DFT results

* NbW2Mo (Immm): r²SCAN imaginary part of the interband dielectric function at 3 eV 22, imaginary part of the interband dielectric function at 5 eV 24
* Ba2Pd3GaSn4 (P-4m2): r²SCAN imaginary part of the interband dielectric function at 0.5 eV 74, imaginary part of the interband dielectric function at 0.75 eV 44, imaginary part of the interband dielectric function at 1 eV 33, imaginary part of the interband dielectric function at 1.25 eV 24, imaginary part of the interband dielectric function at 1.5 eV 19, imaginary part of the interband dielectric function at 2 eV 11
* BiPtAlO6 (P-31c): r²SCAN imaginary part of the interband dielectric function at 3 eV 1.9, imaginary part of the interband dielectric function at 5 eV 5.8
* Y6SbAs3Se2 (C2/m): r²SCAN+rVV10 imaginary part of the interband dielectric function at 3 eV 8.7, imaginary part of the interband dielectric function at 5 eV 8.8
* ScTiGa (P4/nmm): r²SCAN imaginary part of the interband dielectric function at 3 eV 10, imaginary part of the interband dielectric function at 5 eV 6.0
* RhHf2N2 (I4/mmm): r²SCAN imaginary part of the interband dielectric function at 0.5 eV 7.5, imaginary part of the interband dielectric function at 0.75 eV 5.8, imaginary part of the interband dielectric function at 1 eV 3.3, imaginary part of the interband dielectric function at 1.25 eV 3.2, imaginary part of the interband dielectric function at 1.5 eV 3.6, imaginary part of the interband dielectric function at 2 eV 4.0
* CrCo3Ni4 (I4/mmm): r²SCAN imaginary part of the interband dielectric function at 0.5 eV 64, imaginary part of the interband dielectric function at 0.75 eV 64, imaginary part of the interband dielectric function at 1 eV 73, imaginary part of the interband dielectric function at 1.25 eV 55, imaginary part of the interband dielectric function at 1.5 eV 46, imaginary part of the interband dielectric function at 2 eV 33
* Ca5Ga2 (Ibam): r²SCAN imaginary part of the interband dielectric function at 3 eV 6.6, imaginary part of the interband dielectric function at 5 eV 3.2
* Sr2NiCuGe4 (Amm2): r²SCAN imaginary part of the interband dielectric function at 0.5 eV 72, imaginary part of the interband dielectric function at 0.75 eV 38, imaginary part of the interband dielectric function at 1 eV 23, imaginary part of the interband dielectric function at 1.25 eV 14, imaginary part of the interband dielectric function at 1.5 eV 13, imaginary part of the interband dielectric function at 2 eV 12
* Sc2Co2Ge (Immm): r²SCAN imaginary part of the interband dielectric function at 3 eV 14, imaginary part of the interband dielectric function at 5 eV 8.5
* Pt12In3Ga (P4/mmm): r²SCAN imaginary part of the interband dielectric function at 3 eV 14, imaginary part of the interband dielectric function at 5 eV 7.4
* Y2Au8Ga (Immm): r²SCAN imaginary part of the interband dielectric function at 3 eV 8.2, imaginary part of the interband dielectric function at 5 eV 6.6
* Ba2ZnIn7 (P-4m2): r²SCAN imaginary part of the interband dielectric function at 0.5 eV 42, imaginary part of the interband dielectric function at 0.75 eV 24, imaginary part of the interband dielectric function at 1 eV 23, imaginary part of the interband dielectric function at 1.25 eV 23, imaginary part of the interband dielectric function at 1.5 eV 28, imaginary part of the interband dielectric function at 2 eV 25
* Mg6RhSn2 (P-62m): r²SCAN imaginary part of the interband dielectric function at 3 eV 19, imaginary part of the interband dielectric function at 5 eV 3.7
* Pt5Cu3 (R-3m): r²SCAN imaginary part of the interband dielectric function at 3 eV 10, imaginary part of the interband dielectric function at 5 eV 4.9
* NiZr2Te4 (Cm): r²SCAN+rVV10 imaginary part of the interband dielectric function at 3 eV 13, imaginary part of the interband dielectric function at 5 eV 8.6